LiCdVO4 (Cmcm) was studied in DFT-r2SCAN, where its volumetric mass density equals 4.53 g/cm³, its decomposition energy ΔEd (compound minus competing phases) equals -10 meV atom⁻¹ and its cohesive energy per atom equals 4.91 eV atom⁻¹.

Within GW (G0W0 from r2SCAN), sodium trihydroxozincate (NaZn(OH)3) (P42bc) is found to have a calculated energy band gap of 6.7 eV.